Simulation summary

Calculations on CrBe2F7 (space group R-3m) with r2SCAN+U yield a highest magnetic moment on any atom of 2.40 μ_B, a μ_0M of 0.00 T and a FM stabilisation energy against the most favourable competing order of -1 meV per magnetic atom. Calculations on LaNi2Sn2 (space group P21/m) with r²SCAN yield an atomic volume of 20.3 A^3/atom.